First-principles data

## Mg-Hf co-doped h-BN-like GaN (8.33% Mg, 8.33% Hf of cation sites), constrained to be planar, zero external stress, random alloy modelled by one Ga40Mg4Hf4N48 SQS
r2SCAN+rVV10 results
Ga effective coordination number: 3.7
d_mean(Ga), bond length: 1.958 Å
Mg effective coordination number: 4.3
d_mean(Mg), bond length: 2.092 Å
Hf effective coordination number: 4.5
d_mean(Hf), bond length: 2.078 Å

## nonpolar orthorhombic Pbcn polymorph of Hf0.5Zr0.5O2 at cation fractions of 3.12% Ga and 3.12% Ta, zero external stress, random alloy modelled by one Hf15Zr15GaTaO64 SQS
r2SCAN+rVV10 results
Ga effective coordination number: 5.8
d_mean(Ga), bond length: 2.007 Å
Hf effective coordination number: 5.8
d_mean(Hf), bond length: 2.079 Å
Zr effective coordination number: 5.8
d_mean(Zr), bond length: 2.095 Å